1. chlorine diffusion along the CSL heterointerface of Cu(111) and Ta-terminated TaN(0001) in the WC structure, matched at 4:3 surface cells, rotated by 30°, TaN strained by -0.6% and -0.6%: DFT (r2SCAN) (remark: this method missed its lab check; an idealized interface; may depend on the cell's width) E_seg relative to the most stable bulk Cu site (negative = bound) -1.17 eV
2. Al diffusion along the Σ19 (331)[1-10] symmetric tilt grain boundary in fcc Cu: RPBE (remark: the same calculation in r2SCAN missed its lab check) E_seg relative to the most stable bulk Cu site (negative = bound) -0.06 eV
3. S diffusion along the coincidence interface of Cu(111) with N-terminated wurtzite AlN(000-1), matched at 13:9 surface cells, rotated by 13.9°, AlN strained by -2.2% and -2.2%: RPBE (remark: the same calculation in r2SCAN missed its lab check; an idealized interface; the cell's two interfaces act on each other across the thin layer) E_seg relative to the most stable bulk Cu site (negative = bound) -0.73 eV
4. N diffusion along the coincidence interface of Cu(111) with Ta-terminated trigonal Ta2N(0001), matched at 13:9 surface cells, rotated by 13.9°, Ta2N strained by -1.2% and -1.2%: DFT (r2SCAN) (remark: this method missed its lab check; an idealized interface; some host atoms leave their sites in the lowest form) E_seg relative to the most stable bulk Cu site (negative = bound) -2.63 eV
5. Al diffusion along the Cu(111)/Ru(0001) coincidence interface, matched at 13:12 surface cells, rotated by 16.1°, Ru strained by -2.7% and -2.7%: RPBE (remark: the same calculation in r2SCAN missed its lab check; an idealized interface) E_seg relative to the most stable bulk Cu site (negative = bound) -0.37 eV
6. Al diffusion along the coincidence interface of Cu(111) with bcc Ta(110), matched at 14:10 surface cells, rotated by 10.2°, Ta strained by 3.1% and -2.7%: RPBE (remark: the same calculation in r2SCAN missed its lab check; an idealized interface) E_seg relative to the most stable bulk Cu site (negative = bound) -0.06 eV
7. Co diffusion along the coincidence interface of Cu(001) with TiN(001), matched at 13:9 surface cells, rotated by 33.7°, TiN strained by 1.5% and 1.5%: DFT (r2SCAN) (remark: this method missed its lab check; an idealized interface; may depend on the cell's width) E_seg relative to the most stable bulk Cu site (negative = bound) -0.39 eV
8. Ti diffusion along the coincidence interface of Cu(111) with Si-terminated 3C-SiC(111), matched at 13:9 surface cells, rotated by 13.9°, SiC strained by -1.4% and -1.4%: DFT (PBEsol) (remark: the same calculation in r2SCAN missed its lab check; an idealized interface) E_seg relative to the most stable bulk Cu site (negative = bound) -0.90 eV